Simulation summary

Task: estimate the PBEsol result for Pt2NiCu3 in I41/amd (remark: without LO-TO splitting).
Answer: maximum zone-center phonon frequency (no LO-TO splitting) 245 cm-1

Task: estimate the HSE12 result for the (110) surface plane of CdSb2Sr2 in #36 (9.1 Å film).
Answer: CBM depth below vacuum 2.1 eV